Computed values

At the rVV10 level, rhombohedral Zr₄Te₃SeH₄I₄ [R3m, No. 160] (remark: without LO-TO splitting) shows a top optical phonon of 1024 cm-1.
At the LDA level, trigonal W₂Re₂S₅Te₃ [P3m1, No. 156] (+2% equibiaxial strain in (0001)) shows a calculated band gap of 0.00 eV.
At the r²SCAN level, trigonal CdMg₇S₆Se₂ [P3m1, No. 156] (+2% equibiaxial strain in (0001)) shows a volume of 24.4 Å³/atom.
At the PBEsol level, MnFe2Co4Ni2 [P3m1] (on the lattice of MnFe2Co4Pd2) (remark: doubtful) shows a net moment of 1.26 μB/atom.
According to MACE-MPA-0 (machine-learned potential), tetragonal EuAu₃Ga [I4mm, No. 107] (remark: doubtful: it relaxed to a cell whose proportions differ from the given one's by over 8%) has a shear modulus (Hill average) of 5.47 GPa, a Young's modulus (Hill average) of 15.97 GPa, an elastic constant C11 of 76.33 GPa, an elastic constant C12 of 54.90 GPa, an elastic constant C13 of 74.26 GPa and an elastic constant C33 of 101.2 GPa.
At the PBEsol level, tetragonal Zn₆LaSc [P4/mmm, No. 123] shows a density of states within about 0.2 eV of the Fermi level of 0.365 states/eV per atom.
At the PBEsol level, Zn4SSe3 [Amm2] shows a mean electron mass of 0.11 m_e.
At the r²SCAN level, NiAs-type niobium monosulfide [P6₃/mmc, No. 194] (at 5 GPa) shows a density of states within about 0.2 eV of the Fermi level of 0.640 states/eV per atom and a mean Fermi velocity of 5.444 10⁵ m/s.
According to r2SCAN+rVV10, monoclinic Pb₃Sb₂O₈ [C2/m, No. 12] (-3% equibiaxial strain in (001)) has a calculated band gap of 2.33 eV.
According to LDA, monoclinic Sr₂Zr₃O₈ [C2/m, No. 12] (at 4 GPa) has a calculated smallest direct gap of 4.062 eV.
At the mTASK level, orthorhombic Pb₂CSn [Ama2, No. 40] shows a calculated band gap of 0.00 eV.
At the rigid-ion Morse (force field) level, orthorhombic BaCoO₂ [Cmme, No. 67] (+1.5% equibiaxial strain in (010)) shows an energy relative to the unstrained cell of 4.302 meV/atom and a mean in-plane stress, positive in tension of 2.929 GPa.